Simulation summary

We ran ωB97X-D3(BJ) on gaseous Sc(CH3NC(CH2)NCH3)Cp2 and found that its molecular dipole moment is 2.46 D. We ran r²SCAN+rVV10//rev-vdW-DF2 on the surface step CHCHCCH* + O* → CHCCHC* + OH* on the (100) face of iridium (remark: not checked against measurements) and found that its reaction energy with each species adsorbed separately is 0.07 eV. We ran G0W0@ωB97X-D3(BJ)//ωB97X-D3(BJ) on gaseous SiMe3(vinyl) (name: vinyltrimethylsilane) and found that its binding energy of the occupied level numbered 7 from the HOMO, degenerate sets counted once is 14.7 eV, its binding energy of the occupied level numbered 8 from the HOMO, degenerate sets counted once is 15.2 eV, its binding energy of the occupied level numbered 9 from the HOMO, degenerate sets counted once is 16.2 eV and its binding energy of the occupied level numbered 10 from the HOMO, degenerate sets counted once is 18.9 eV. When the ligand transfer F* + Zn(CH3)2 → CH3* + ZnF(CH3), which hands CH3 to a top Hf atom (originally bonded to 5 F and 3 O) on fluorinated monoclinic HfO2(-111), with 18.3 F per nm² (1.31 nm² cell) is calculated with ωB97M-V//r²SCAN+rVV10 (remark: r2SCAN+rVV10 missed its lab check on barriers; a lower path may exist; a more strongly bound state lies off this path; the starting site has a lower form; the surface is metastable, as it has a lower form), the effective activation energy E_a,eff (largest uphill climb from any state to a later one, desorption included) is 1.65 eV. When Y on Ti's site in anatase TiO2 in I41/amd (net spin 1 μB at charge 0 and 0 μB at charge -1) is calculated with r²SCAN (remark: the same atoms are lower as another defect), the generalised configuration coordinate offset ΔQ between the 0 and -1 charge states is 2.66 amu^½ Å and the maximum atomic displacement between charge states 0 and -1 is 0.21 Å. We ran HSE06 on r²SCAN geometries on an O atom (bonded to 1 In and 2 Ga at 1.81 to 2.14 Å) in amorphous In-Ga oxide (In:Ga = 1:2) (defect-free, quenched sample 6) (remark: such values missed their lab check; a learned potential made the glass) and found that its C_Q(¹⁷O) is 5.37 MHz. When the reaction Al(CH3CH(CH2)CH3)3I* + ZrI3* → Al(CH3CH(CH2)CH3)2I* + Zr(CH3CH(CH2)CH3)I3* on Al-terminated D023-ZrAl3(110) is calculated with harmonic transition-state theory on optB88-vdW//rev-vdW-DF2 (remark: the same calculation in rev-vdW-DF2 missed its lab check on barriers), the log₁₀(k_−1/s⁻¹), reverse step, per site with θ = 1 for each reacting adsorbate, T = 300 °C is -1.1. When a Ge atom occupying an Al lattice site paired with a Hf atom occupying an Al lattice site in corundum (Al2O3) (charge +1, spin 1/2, about C3 symmetry, nucleus: Al with 6 O at 1.83 to 2.05 Å, 2.92 Å from the atom with the most spin, mean of 3 alike) is calculated with r²SCAN on HSE06 geometries (remark: this charge is never the stable one; the isotropic part lacks core polarization), the ²⁷Al Fermi contact coupling A_iso is -4.21 MHz and the ²⁷Al dipolar hyperfine coupling b (A_∥ = a_iso + 2b) is 0.48 MHz. When a vacancy of Mo beside O on Se's site in free-standing monolayer 2H-MoSe2 is calculated with r²SCAN+rVV10 (remark: such values missed their lab check), the E(0/+) - E_VBM is -0.02 eV, the E_CBM - E(0/+) is 1.59 eV, the charge-state transition energy E(+1/0) on the absolute vacuum scale is -5.60 eV, the E(-/0) - E_VBM is 0.84 eV, the E_CBM - E(-/0) is 0.73 eV and the charge-state transition energy E(0/-1) on the absolute vacuum scale is -4.74 eV. When a PtSSe (S-Pt-Se from the bottom) on SnS2 bilayer with both layers on AbC sites (anion positions in capital letters, lowest plane first, strained to remove the lattice mismatch) is calculated with rev-vdW-DF2 (remark: not checked against measurements), the valence band maximum with respect to the top-surface vacuum level is -5.521 eV and the conduction band minimum relative to the top vacuum level is -4.836 eV. When oxygen vacancy in amorphous indium–gallium oxide (In:Ga atomic ratio 1:1) (32 sites able to capture electrons sampled, E_F − E_CBM = 0) is calculated with r²SCAN (remark: a learned potential made the glass; not checked against measurements), the percentage of sites whose stable charge state is 0 is 9 %. We ran LDA on anatase TiO2 with 3 P for Ti and 1 Li for Ti in 16 formula units (lowest arrangement found, stress-free, space group P1, the ideal anatase cell's axes a ≤ b, single domain at 0 K and fixed strain) (remark: the same calculation in r2SCAN+rVV10 missed its lab check) and found that its average static dielectric constant is 25.9, its total (electronic + ionic) dielectric constant along a is 28.5, its b-axis static k value is 30.5 and its c-axis static dielectric constant is 18.7. We ran r²SCAN ΔSCF on r²SCAN+rVV10 geometries on a C atom (in C2H6N; bonded to 3 H and N; one of 2 alike) of the adsorbed product of the step Hf(NMe2)4 → Hf(NMe2)3* + NMe2* on clean Rh(111) (adsorbate coverage of 1.01 per nm²) (remark: not checked against measurements; the product may have lower forms) and found that its core-level C 1s binding-energy shift (relative to C bonded to 3 H and N in gaseous Hf(NMe2)4, a mean over 8 such atoms, after adding the adsorbate-free surface's work function) is -0.61 eV, its initial-state part of the C 1s shift (relative to C bonded to 3 H and N in gaseous Hf(NMe2)4, a mean over 8 such atoms, after adding the adsorbate-free surface's work function) is 1.87 eV and its final-state (screening) part of the C 1s shift (relative to C bonded to 3 H and N in gaseous Hf(NMe2)4, a mean over 8 such atoms, after adding the adsorbate-free surface's work function) is -2.48 eV. We ran harmonic transition-state theory on rev-vdW-DF2 on the reaction Ni(CH2CHCH2)2* → Ni(CH2CHCH2)(CH2CHCH)* + H* on Si-terminated NiSi2(111) precovered with 7.8 Cl per nm² (1.15 nm² cell) (remark: this method missed its lab check on clean surfaces' barriers; the surface itself rearranges; the layer rearranges into a higher form than its reference, and a lower one may exist; may be too fast, as any rise to the separated fragments isn't counted) and found that its log10 of the reactive sticking coefficient at 300 °C, neglecting site blocking by the layer is -17.5. We ran PBEsol on rescaled r²SCAN geometries on O bound to the Al vacancy in hexagonal V2AlC in P6_3/mmc (relative to the vacancy-free host, O adjacent to 2 Al and 2 V, H2O as O source and H2 as by-product, pure Al as reservoir for the removed Al) (remark: not checked against measurements) and found that its solution energy E_sol excluding zero-point energy is 2.02 eV and its solution energy E_sol with r²SCAN ZPE is 1.81 eV. When an oxygen–zinc divacancy in ZnO (M_tot = 1 μ_B at q = +1, M_tot = 0 μ_B at q = 0) is calculated with r²SCAN (remark: one charge would lose its carrier to a band; this method missed its lab check), the E(0/+) - E_VBM is -0.01 eV and the E_CBM - E(0/+) is 1.27 eV. When an O atom (bonded to 2 Ga and 1 Zn; 3.75 Å from the defect) at an O vacancy (charge +2; the missing O was bonded to 1 Ga and 2 Zn; nearest metals Zn at 2.5 Å, Zn at 2.5 Å, Ga at 2.8 Å, Ga at 3.1 Å and Ga at 3.4 Å) in amorphous Ga-Zn-O with Ga:Zn = 1:1 is calculated with LAK on r²SCAN geometries (remark: such values missed their lab check; a learned potential made the glass; includes a lasting rearrangement of the glass), the C_Q(¹⁷O) is 5.74 MHz. We ran harmonic transition-state theory on RPBE//rev-vdW-DF2 on the reaction CH3CHCH2N(CH3)CH3* → CH3CHCHN(CH3)CH3* + H* on Ni/Si-terminated NiSi(010) (axes b < a < c) (remark: a much lower path may exist) and found that its log₁₀ of the forward rate constant k_f (s⁻¹) at 200 °C is 5.9, its log₁₀ of the forward rate constant k_f (s⁻¹) at 300 °C is 7.4, its log₁₀ of the forward rate constant k_f (s⁻¹) at 400 °C is 8.5 and its log₁₀(k_−1/s⁻¹), reverse step, per site with θ = 1 for each reacting adsorbate, T = 300 °C is 8.7. We ran r²SCAN on V_O–N complex near the a-HfO2/a-InGa3Zn2O8 interface (2.0 Å from interface 1 on the amorphous HfO2 side) (remark: one site in one model; the defect moves or rebonds away from this site; includes a wider rearrangement of the stack; the same calculation in HSE06 missed its lab check) and found that its thermodynamic transition level ε(+5/+4) relative to the valence band maximum of amorphous InGa3Zn2O8 is 1.08 eV. When Ca on Ga's site next to Fe on Ga's site in β-Ga2O3 in C2/m (charge -1, spin 5/2, on the Ga site with 6 O at a mean 2.00 Å and the Ga site with 6 O at a mean 2.00 Å, about C1 symmetry, nucleus: O with 2 Ga at 1.83 to 1.97 Å, 1 Fe at 2.07 Å and 1 Ca at 2.31 Å, 2.07 Å from the atom with the most spin) is calculated with r²SCAN on HSE06 geometries (remark: in a test radical the isotropic part was over 25% off the all-electron value), the isotropic part of the ¹⁷O hyperfine tensor is -13.2 MHz and the axial component of the ¹⁷O hyperfine tensor, (A∥ − A_iso)/2 is -2.45 MHz. When Ca- and Ta-codoped o-HfO2 (Pca2₁), Ca at 3.12% and Ta at 6.25% of the cation sublattice (0 GPa, Hf29Ta2CaO64 quasirandom supercell, single configuration) is calculated with LDA (remark: not checked against measurements), the B_VRH is 233 GPa and the G_H is 118 GPa. When the uncharged aqueous species [As(C2H3O2)2(OH)] (trigonal pyramidal, singlet, ligand bound by 2 carboxyl O; ligand, in any protonation state: acetate) is calculated with B3LYP-D4/C-PCM with no outer waters, the O-H bond distance (most positive H) is 0.974 Å, the zero-point vibrational energy (ZPVE) is 301.2 kJ mol⁻¹ and the CN_As is 3. We ran binary-encounter-Bethe (BEB) theory on G0W0 levels//ωB97X-D3(BJ) on gaseous PtMe2 (name: dimethylplatinum) (remark: not checked against measurements) and found that its total ionization cross section at an incident electron energy of 70 eV is 15.0 Å², its total ionization cross section at an incident electron energy of 100 eV is 14.4 Å², its total ionization cross section at an incident electron energy of 200 eV is 11.3 Å², its total ionization cross section at an incident electron energy of 500 eV is 6.65 Å² and its total ionization cross section at an incident electron energy of 1000 eV is 4.03 Å². We ran optB88-vdW//rev-vdW-DF2 on 5 Ti(N(CH3)2)4(g) + 4 SiHCl3(g) → Ti5Si4(s) + 20 CH3NCH2(g) + 6 H2(g) + 12 HCl(g) (remark: this method missed its lab check, putting depositions too far uphill) and found that its reaction energy from total electronic energies is 36.30 eV, its Δ_rG at 200 °C, p_i = 1 bar for every gas is 13.40 eV, its Δ_rG at 300 °C, p_i = 1 bar for every gas is 9.34 eV and its Δ_rG at 400 °C, p_i = 1 bar for every gas is 5.27 eV. We ran B2GP-PLYP-D3(BJ)//ωB97X-D3(BJ) on the dissociation of an isolated BCl2(NC4H8) molecule into BCl(NC4H8) and Cl⁻ upon capture of a free electron (ligand: pyrrolidino) (remark: not checked against measurements) and found that its reaction threshold energy from thermochemistry at 0 K is 1.64 eV. When N on O's site next to Zn on Sn's site in rutile SnO2 in P42/mnm (charge -2, spin 1/2, about C2v symmetry, nucleus: N with 1 Zn at 2.06 Å and 2 Sn at 2.08 Å, part of the defect and with the most spin) is calculated with DD-PBE0 on HSE06 geometries, the a_iso(¹⁴N) is 26.6 MHz, the nitrogen-14 anisotropic hyperfine parameter (A∥ − a)/2 is 41.2 MHz, the ¹⁴N NQCC is 4.28 MHz and the atomic spin population (Voronoi partitioning) is 0.942 electrons. We ran PBE0-D3(BJ)/SMD//B3LYP-D4 on H3O⁺-assisted cleavage of the Al–N bond by HF in water for the Al(OH)2(H2O)-NHAl(OH)2(H2O) cluster model of AlN (microsolvated by 3 additional H2O, c(preassociated etchant) = 1 mol/L, entering ligand first adds to the metal center) (remark: this method missed its lab check; includes the metal's uptake of water; the metal may hold too few waters; forms with a further bridge, which can be much lower, were left out) and found that its ΔG‡(TS1) vs. separated reactants (Al–F formation, 25 °C) is -34.4 kJ mol⁻¹ and its Gibbs energy ΔG of the post-reactive complex relative to the reactants at infinite separation (25 °C) is -135.4 kJ mol⁻¹. When diffusion of the interstitial B along the (112)[1-10] symmetric tilt grain boundary in C11b MoSi2 is calculated with RPBE (remark: not checked against measurements; a path might leave an antisite behind), the migration barrier E_m, [1-10] direction is 2.34 eV, the migration barrier E_m, [11-1] direction is 1.69 eV, the lowest-direction migration energy relative to bulk is -0.10 eV and the migration barrier in the easiest direction minus the bulk's, plus the segregation energy is -1.47 eV. We ran HSE06 band edges on the r²SCAN+rVV10 line-up on tetragonal (P4mm) PbZr0.5Ti0.5O3(001) sandwiched between short-circuited Ir(001) electrodes (cation-plane thickness 17, (Zr,Ti)O2 terminations, ordered Zr-Ti alloy, fcc iridium electrodes strained to the film, idealized abrupt single-domain model) (remark: this method missed its lab check; carriers spilled into the film in r2SCAN+rVV10, so barriers and fields reflect a pinned band edge, not the interface) and found that its electron barrier height for polarization directed away from the interface is 1.44 eV, its electron injection barrier at the electrode to which the polarization points is 0.18 eV, its E_F − E_V at the interface that the polarisation points away from is 2.11 eV and its hole Schottky barrier height with polarization pointing toward the interface is 3.37 eV. We ran RPBE//rev-vdW-DF2 on the reaction Mo(N(CH3)2)4* + H* → Mo(N(CH3)2)3* + HN(CH3)2* on Mo(321) precovered with 10.8 H per nm² (A = 1.67 nm²) (remark: only an estimate, as no saddle converged) and found that its activation barrier with respect to the separately adsorbed reactants is 1.21 eV. When a Mg atom occupying a Cu lattice site in cuprite (Cu2O) (M_tot = 1 μ_B at q = 0, M_tot = 0 μ_B at q = -1, metastable state at q = -1) is calculated with HSE06 (remark: it has rearranged away from the named sites; one charge would lose its carrier to a band), the E(-/0) - E_VBM is 2.12 eV and the E_CBM - E(-/0) is -0.09 eV. When the gas-phase dissociative electron attachment e⁻ + SbCl2(NEt2) → SbCl2 + NEt2⁻ is calculated with r²SCAN-D4//ωB97X-D3(BJ) (remark: not checked against measurements), the reaction threshold energy from thermochemistry at 0 K is 1.55 eV.